First-principles data

1. La₂NiAl₆Si₄ (lanthanum nickel aluminum silicide) (R-3m): DFT-r2SCAN number of electrons in occupied 3p states per Al atom 2.0, EF-referenced center of mass of the occupied Al 3p partial DOS -4.11 eV, number of electrons in occupied 3p states per Si atom 3.1, EF-referenced center of mass of the occupied Si 3p partial DOS -3.03 eV